{"formula": "Σ5 (310)[001] symmetric tilt grain boundary in rock-salt HfN", "xc": "LAK + Landauer transport", "remark": "the same calculation in r2SCAN missed its lab check on pure metals' clean boundaries; a lower structure may exist", "RA product [fΩ m²]": 1.96, "mean electron reflection probability [%]": 68.3, "conductance per area from the Landauer formula [×10¹⁵ S/m²]": 0.3483}